Simulation summary

With PBEsol + transition-state theory with r²SCAN vibrations, we obtain for the Cu vacancy on Al-terminated C2/m CuAl(11-1) (reconstructed within the 1×1 surface cell to the lowest energy found, bulk cell angle β = 125°) (remark: the same calculation in r2SCAN missed its lab check on pure metals' adatoms; a lower path may exist; another, rearranged cut of this plane is lower; this form of the face wouldn't be stable in equilibrium) a log10 of the defect's own diffusion coefficient in cm²/s at 300 °C (along [1-10]) of -14.7.
Calculations on the ionization of aqueous H2S to HS⁻ and H⁺ (ligand, in any protonation state: sulfide) with PBE0-D3(BJ)/SMD//B3LYP-D4 with 12 explicit outer waters (remark: the method's mean absolute error on like measurements is 1.6 log units) yield a pKa at 25 °C of 3.5.
Calculations on the reaction Sn* + F* + SiH4(g) → SnH* + SiH3F(g) at a top Sn atom (originally bonded to 6 F) on (001) surface of SnF4 (simulation cell with a 1.65 nm² cross-section parallel to the surface) with RPBE//r²SCAN+rVV10 (remark: not checked against measurements; a state may be metastable) yield a reaction energy of the ligand's uptake of -0.93 eV.
With optB88-vdW//r²SCAN+rVV10, we obtain for the reaction CF3COOH → C2OF3* + O* + H* (in which further bonds part too) on clean (110) surface of molybdenum (cell footprint 1.12 nm²) (remark: not checked against measurements; other bonds change too) a reaction energy (from the separated reactants to the adsorbed products, with the surface annealed) of -4.71 eV.